| Formula | Symmetry | System | Method | Calculated energy gap [eV] |
|---|---|---|---|---|
| ZnAc2O4 | I4/mmm, no. 139 | -1% biaxial strain parallel to (001) | DFT (r2SCAN) | 1.07 |
| Hf2TaSe3Te3 | P3m1 | - | r²SCAN+rVV10 | 0.00 |